## BaNiCl6 (R-3m), at 4 GPa
PBEsol results
refractive index at 589 nm: 1.442
extinction coefficient at 589 nm: 1.444
refractive index at 193 nm: 2.283
extinction coefficient at 193 nm: 0.368

## C2H6Cl5TaTe (Cmc21)
LDA results
remark: doubtful: it includes the strain energy of another functional's geometry
formation energy: -0.72 eV per atom

## rock-salt TlCl (Fm-3m), +2% biaxial strain in the (110) plane, other dimensions held
PBEsol results
static dielectric constant: 25.5
experimental value: unstrained TlCl (CsCl type, Pm-3m): static permittivity = 31.9 (infrared reflectivity oscillator fit)

## Sr₂PbSnO (P4/mmm)
BLYP results
volume: 28.7 Å³ per atom

## Fe5CoRh2 (I4/mmm), -2.25% biaxial strain in the (001) plane
LDA results
calculated band gap: 0.00 eV

## Sr2PtIn3Ga4 (P-4m2)
HSE06 results
volume: 23.6 Å³ per atom

## Si3GeC2 (Cmc21), -0.5% uniaxial strain along [100]
MACE-MPA-0 (machine-learned potential) results
volume: 13.5 Å³ per atom

## Sc2ZnSb4 (P-4m2), -1.6% biaxial strain in the (001) plane
r2SCAN results
remark: doubtful: the k-mesh, or the interpolation on it, may be too coarse
density of states within about 0.2 eV of the Fermi level: 0.273 states/eV per atom

## Be₂SnPbPAs₃ (P1)
HSE06 results
formation energy: -0.18 eV per atom

## CrVNbN₃ (I4mm)
HSE06 results
remark: doubtful
magnetic moment: 0.25 μB per atom

## Fe₅Pb (Cmmm)
LDA results
remark: doubtful: it includes the strain energy of another functional's geometry
formation energy: 0.45 eV per atom

## Hf2N2Se (Immm)
vdW-DF3-opt1 results
lowest optical phonon at the zone centre (negative if imaginary): 48.27 cm⁻¹

## Hf5Au3 (P4/mmm), +4.5% shear strain between [110] and [001]
PET-MAD-S 1.6 (machine-learned potential) results
energy relative to the unstrained cell: 9.176 meV/atom
shear stress: 3.302 GPa

## Co₂Ag₃Al₃ (P4/mmm)
r2SCAN results
remark: doubtful
formation energy: -0.02 eV per atom

## Pb3HgSnS5 (R3m)
r²SCANh results
calculated band gap: 0.87 eV

## Sb₄TeSe₃I₄ (P3m1)
LDA results
calculated band gap: 0.99 eV